Calculated properties

dissociation of adsorbed HCHO into adsorbed HCO and H on Ru(0001) with 1.9 preadsorbed Cp ligands per nm², 1.59 nm² cell by harmonic transition-state theory on rev-vdW-DF2 (remark: this method missed its lab check on clean surfaces' barriers; any barrier to entering the layer is left out; may be too fast, as any rise to the separated fragments isn't counted; a reactant or product has no intact minimum) => log10 of the reaction probability per collision from the gas (300 °C, if the layer doesn't block it) 0.0
CoCp2 adsorbed on 4H-SiC(0001), with one H on each top Si atom, coverage 1.02 per nm², intact by RPBE-D3//r2SCAN+rVV10 (remark: not checked against measurements; the gap nearly closes, so it's sensitive to the cell and method) => adsorption energy (negative if bound) -0.35 eV
aqueous Si-O scission with OH⁻ as the etching species (Si(OH)3-OSiH3 cluster for SiO2), 6 further explicit waters, etchant at 1 mol/L, associative path by PBE0-D3(BJ)/SMD//B3LYP-D4 (remark: this method missed its lab check) => Gibbs energy of the reactant complex relative to the separated reactants (25 °C) -20.7 kJ/mol, Gibbs energy of the first transition state relative to the separated reactants (Si-O forms and H transfer, 25 °C) 39.4 kJ/mol, Gibbs energy of the intermediate relative to the separated reactants (adduct, 25 °C) 8.5 kJ/mol, Gibbs energy of the second transition state relative to the separated reactants (Si-O breaks, 25 °C) 31.3 kJ/mol, Gibbs energy of the product complex relative to the separated reactants (25 °C) -24.2 kJ/mol
2×1-reconstructed (100) face of silicon with each row consisting of identically oriented NH2–Si–Si–H dimers, band of the umbrella of CH3 bonded to N (3 modes per cell) at the reacting site after the step N-H* + Hf(NEtMe)4 → N-Hf(NEtMe)3* + HNEtMe, 1.2 nm² cell by rev-vdW-DF2 (remark: not checked against measurements; the product may have lower forms) => infrared intensity (per cell, field normal to the surface) 1.1 km/mol
zinc-blende GaAs (space group F-43m), C on As's site next to Se on As's site, charge 0, atom: C with 4 Ga at 2.02 to 2.06 Å, part of the defect by HSE06 ΔSCF on r2SCAN geometries (remark: such values missed their lab check; one k-point can split like atoms by about 0.3 eV) => core-level C 1s binding-energy shift (relative to C on As's site at charge -1) 0.30 eV
gaseous WCl5(OSiMe3), name: pentachloro(trimethylsiloxo)tungsten by ωB97M-V//ωB97X-D3(BJ) (remark: not checked against measurements; far from the other functionals) => vertical electron affinity 3.75 eV, adiabatic electron affinity 4.03 eV, anion vertical detachment energy 4.27 eV
Si–N bond cleavage in SiH3–NHSiH3 (cluster model of H-rich nitride or polysilazane) by H3PO4 in aqueous solution, 3 further explicit waters, etchant at 1 mol/L, associative path by r2SCAN-D4/SMD//B3LYP-D4 (remark: this method missed its lab check; rough, as its top isn't a saddle; ωB97M-V's Si-N barriers are far below those from measured etch rates) => Gibbs energy barrier at 25 °C (largest rise from the reactants or any minimum reached first) 52.7 kJ/mol, log10 of the Eyring rate per bond in s⁻¹ (25 °C, 1 mol/L of etchant) 3.6
cubic BAs, Ag in an interstitial position by r2SCAN => Bader charge of the Ag atom (defect charge +1) 0.21 e
amorphous GaZnO_x (Ga/Zn = 2/1), Zn atom (bonded to 4 O; 2.99 Å from the defect) at an O vacancy (charge +2; the missing O was bonded to 2 Ga and 1 Zn; nearest metals Zn at 1.8 Å, Ga at 2.1 Å, Ga at 2.6 Å, Zn at 3.0 Å and Ga at 3.3 Å) by r2SCAN (remark: such values missed their lab check; a learned potential made the glass; the sign means little, as η is near 1) => quadrupole coupling C_Q of ⁶⁷Zn 20.2 MHz, field-gradient asymmetry η 0.98
(101) face of α-cristobalite (SiO2) bearing 4.9 single silanols (≡Si–OH) per square nanometre, reaction O-GaMe2* + iPrOH → O-GaMe(OiPr)* + CH4 (co-reactant's ligand exchange; following O-H* + GaMe3 → O-GaMe2* + CH4; the grafted Ga is bonded to one O and one OH of the surface), 1.63 nm² cell by transition-state theory on rev-vdW-DF2//r2SCAN+rVV10 (remark: r2SCAN+rVV10 missed its lab check on barriers) => log10 of the rate constant of crossing the barrier in s⁻¹ (from the adsorbed state, 100 °C) 0.3, log10 of the rate constant of crossing the barrier in s⁻¹ (from the adsorbed state, 200 °C) 3.0, log10 of the rate constant of crossing the barrier in s⁻¹ (from the adsorbed state, 300 °C) 4.7, log10 of the rate constant of crossing the barrier in s⁻¹ (from the adsorbed state, 400 °C) 6.0
sapphire (Al2O3), Zn-on-Al substitution adjacent to a F-on-O substitution, charge -1, spin 1/2, about C1 symmetry, nucleus: O with 4 Al at 1.86 to 1.98 Å, 3.17 Å from the atom with the most spin by HSE06 (remark: this charge is never the stable one) => isotropic ¹⁷O hyperfine coupling a -99.4 MHz, axial ¹⁷O hyperfine coupling b (A∥ = a + 2b) -5.73 MHz, quadrupole coupling eQVzz/h of ¹⁷O 2.28 MHz, field-gradient asymmetry η 0.43, net spin on the atom (in its Voronoi cell) 0.071 electrons, net s spin on the atom (in its PAW sphere) 0.010 electrons
MnCl2(10-14), reaction Mn(PEt3)* + PEt3(g) → Mn(PEt3)2* at a top Mn atom (originally bonded to 5 Cl), 1.58 nm² cell by ωB97M-V//r2SCAN+rVV10 (remark: not checked against measurements; a state may be metastable) => reaction energy of the ligand's uptake -0.47 eV
h-BN (space group P63/mmc), Mg on B's site next to O on N's site, at the measured lattice, charge +1, spin 1/2, about Cs symmetry, nucleus: B with 3 N at 1.42 to 1.45 Å, 1.42 Å from the atom with the most spin, mean of 2 alike by r2SCAN on HSE06 geometries (remark: in a test radical the isotropic part was over 25% off the all-electron value) => isotropic ¹¹B hyperfine coupling a -13.7 MHz, axial ¹¹B hyperfine coupling b (A∥ = a + 2b) 2.48 MHz
a-In–Ga–Zn–O with cation ratio In:Ga:Zn = 3:2:1, O atom (bonded to 2 Ga and 1 Zn at 1.83 to 1.96 Å), defect-free, quenched sample 5 by LAK on r2SCAN geometries (remark: such values missed their lab check; a learned potential made the glass) => quadrupole coupling C_Q of ¹⁷O 3.76 MHz
As vacancy near the interface of Al2O3 on As-terminated In0.5Ga0.5As(001), 1.1 Å into the In0.5Ga0.5As from interface 1, the upper As-terminated (001) face of In0.5Ga0.5As against Al2O3, at a site bonded to 1 Al + 1 Ga + 1 In, Fermi level at the VBM of In0.5Ga0.5As, against grey As by HISS (remark: one site in one model; a charge may be bound only by the small cell; not checked against measurements) => formation energy (charge 0) 1.87 eV
gas-phase protolysis Ti(N(CH3)2)2Cl2 + HI → Ti(N(CH3)2)Cl2I + HN(CH3)2 by ωB97M-V//ωB97X-D3(BJ) (remark: this method missed its lab check on transition metals' reaction enthalpies) => reaction enthalpy at 298 K -35.6 kJ/mol, Gibbs energy of reaction at 100 °C and 1 bar -44.6 kJ/mol, Gibbs energy of reaction at 200 °C and 1 bar -46.9 kJ/mol, Gibbs energy of reaction at 300 °C and 1 bar -49.0 kJ/mol, Gibbs energy of reaction at 400 °C and 1 bar -51.0 kJ/mol
cubic CoSi2 (cobalt silicide) (space group Fm-3m, no. 225), random distribution of Ag on the Co sublattice, 2.9 per 100 lattice sites, or 9% of the Co sites by PBEsol => typical distance from Ag to the nearest Ag 3.82 Å, typical distance from Ag to the nearest Co 3.77 Å, typical distance from Ag to the nearest Si 2.47 Å, typical distance from Co to the nearest Co 3.75 Å, typical distance from Co to the nearest Si 2.27 Å, typical distance from Si to the nearest Si 2.58 Å
wurtzite-structured Ga0.67Sc0.33N(0001) thin film with zirconium-terminated ZrB2(0001) top and bottom electrodes shorted together, 8 cation planes thick, ordered alloy with zigzag chains of the rarer cation, AlB2-type ZrB2 strained to fit the film, single domain, at the interface that the polarization points away from by r2SCAN+rVV10 (remark: not checked against measurements; an interface reacted) => areal density of contacts from the film's N to the electrode's Zr 31.7 per nm², shortest length of contacts from the film's N to the electrode's Zr 2.46 Å, mean length of contacts from the film's N to the electrode's Zr 2.53 Å, areal density of contacts from the film's Ga to the electrode's Zr 21.1 per nm², shortest length of contacts from the film's Ga to the electrode's Zr 3.04 Å, mean length of contacts from the film's Ga to the electrode's Zr 3.06 Å
Ru2Al3 (space group I4/mmm), Y migration by the vacancy mechanism, on Al's site, paired with a vacancy of Al by PBEsol on r2SCAN geometries (remark: not checked against measurements; an upper bound; activation energies built on it missed their lab check) => migration barrier (within the (001) plane) 1.64 eV, upper bound on the migration barrier (in all three dimensions) 3.87 eV, top of the highest hop in which the guest moves (above the lowest guest-vacancy pair) 0.31 eV
clean m-ZrO2(-111), surface Zr atom (bonded to 6 O, and to C of the adsorbate; 0.9 Å below the adsorbate-free surface's top heavy atom) beside intact adsorbed AlMe2Cl, coverage 0.75 per nm² by r2SCAN on r2SCAN+rVV10 geometries => Bader charge of Zr (ground state) 2.65 e, Bader charge of Zr (with the core hole, counting its charge) 2.67 e
zinc-blende GaP (space group F-43m), Pt on Ga's site, net spin 0 μB at charge -1 and 1 μB at charge -2 by HSE06 (remark: the spin is unsure; a lower electronic state was found; such values missed their lab check) => relaxation energy (charge -1, from the geometry of charge -2) 0.31 eV, Huang Rhys factor (charge -1, from the geometry of charge -2) 22, effective phonon energy (charge -1, along the -1/-2 configuration coordinate) 13 meV, relaxation energy (charge -2, from the geometry of charge -1) 0.21 eV, Huang Rhys factor (charge -2, from the geometry of charge -1) 18, effective phonon energy (charge -2, along the -1/-2 configuration coordinate) 10 meV
surface reaction Al(N(CH3)2)(C5H4C2H5)(ad) → Al(N(CH3)2)(ad) + C5H4C2H5(ad) on Al/Ni-terminated NiAl (110) by harmonic transition-state theory on RPBE//rev-vdW-DF2 (remark: no saddle was found on the path) => log10 of the forward rate constant in s⁻¹ (200 °C) 4.4, log10 of the forward rate constant in s⁻¹ (300 °C) 6.2, log10 of the forward rate constant in s⁻¹ (400 °C) 7.5, log10 of the backward rate constant in s⁻¹ (300 °C, per site at unit coverages) 10.5
product complex of the gas-phase ligand exchange Pt(CH3)2(cod) + AlH(CH3)2 → PtH(CH3)(cod) + Al(CH3)3, singlet; cod: 1,5-cyclooctadiene by ωB97M-V//ωB97X-D3(BJ) (remark: not checked against measurements) => enthalpy at 298 K relative to the separated reactants -100.2 kJ/mol
NH2/H-terminated GaN(10-10) (one NH2 on each surface Ga, one H on each surface N), band of the symmetric N-H stretch of weakly hydrogen-bonded NH2 bonded to Ga and Hf (one mode per cell) at the reacting site after the step N-H* + HfCl4 → N-HfCl3* + HCl, 1.0 nm² cell by r2SCAN+rVV10 (remark: the product may have lower forms) => harmonic wavenumber 3395 cm-1, harmonic wavenumber with D in place of H 2455 cm-1